Computed values

With r2SCAN+D3(BJ), we obtain for Ca3 In3 Sn2(110) surface (space group Cmcm) (8.7 Å thin film) (remark: doubtful: it includes the strain energy of another functional's geometry) a surface energy σ of 0.90 J m⁻².
With PET-MAD-S 1.6 (machine-learned potential), we obtain for Al2 In1 Ir3(110) surface (space group P4/mmm) (10.5 Å thin film) a surface energy σ of 1.94 J m⁻².
With r2SCAN, we obtain for Br1 Cl2 Cs3(11-20) surface (space group P-3m1) (9.9 Å thin film) a surface energy σ of 0.20 J m⁻².
Calculations on Au1 Ni1 Pd2(10-10) surface (space group R-3m) (5.6 Å thin film) with EAM (force field) yield a surface energy σ of 1.50 J m⁻².
Calculations on Mg1 Pb1 S3 Sn1(11-20) surface (space group P3m1) (4.0 Å thin film) with r2SCAN (remark: doubtful: it includes the strain energy of another functional's geometry) yield a surface energy σ of 0.13 J m⁻².
With PET-OMAD-S (machine-learned potential), we obtain for Au8 Pd2 Y1(100) surface (space group C2/m) (14.4 Å thin film) a surface energy σ of 1.33 J m⁻².
Calculations on Ge2 Ni1 Y1 Zn1(100) surface (space group I-4m2) (6.0 Å thin film) with HSE06 (remark: doubtful: it includes the strain energy of another functional's geometry) yield a surface energy σ of 1.43 J m⁻².
Calculations on Rb1 Sb2 Tl1 Zn2(11-20) surface (space group P-3m1) (9.0 Å thin film) with r2SCAN yield a surface energy σ of 0.42 J m⁻².